Compound & Symmetry & System & Theory & Result \\
\hline
strontium titanium oxide (Sr$_{2}$Ti$_{3}$O$_{8}$) & C2/m & substitutional indium on the titanium site (site 2 of 2), site fraction 1/6 & DFT (PBEsol) & substitution energy E$_{sub}$ 7.2 eV \\
InAl$_{2}$NAs$_{2}$ & P3m1 & (11-20)-oriented surface, 3.9-Å-thick slab & N12-SX & theoretical bandgap 2.5 eV \\
KNaEuNbO5 & P4/nmm & Ru substituting for Nb, 1 in 4 & r2SCAN meta-GGA & substitution energy E$_{sub}$ 7.4 eV \\
PtTa$_{2}$S$_{4}$Se$_{2}$ & C2/m & - & rVV10 & ΔH$_{f}$ -0.9 eV per atom \\
ZrSnSiGeO8 & I-4m2 & - & rigid-ion Morse (force field) & Voigt–Reuss–Hill shear modulus 71.84 GPa; Young's modulus E in the Hill approximation 194.7 GPa; C11 402.6 GPa; C12 159.7 GPa; C13 128.5 GPa; C33 379.8 GPa \\
cryolite-type Na$_{3}$ScF$_{6}$ & - & (001)-oriented surface, 4.1-Å-thick slab & r²SCAN+D3(BJ) & electron affinity 0.8 eV \\
Pd3Au3Cu2 & Immm & (100) surface, 7.8 Å film & vdW-DF3-opt2 & density of electronic states g(E) within roughly 0.2 eV on either side of the Fermi level 0.495 states/eV per atom \\
intermetallic VCo & Pm-3m & - & HSE06 hybrid DFT & density of electronic states g(E) within roughly 0.4 eV on either side of the Fermi level 0.271 states/eV per atom; spin polarisation in the vicinity of the Fermi level 60.86 %; maximum spin magnetic moment on a single atom 1.798 Bohr magnetons \\